Task: estimate the DFT (r2SCAN) result for Rh$_4$CoAl$_5$ [P4/mmm].
Answer: B$_0$ 206 GPa